Computed values

Q: What does r2SCAN give for Gd2HfO5 (space group Cmcm)?
A: The E_form is -3.73 eV atom⁻¹.